r2SCAN predicts that MnCoGa intermetallic in I4mm, no. 107 has an elastic constant C12 of 133.3 GPa, an elastic constant C13 of 129.8 GPa, an elastic constant C33 of 197.1 GPa, an elastic constant C44 of 105.8 GPa, a largest spin moment on one atom of 3.624 μB and a Poisson's ratio (Hill average) of 0.302.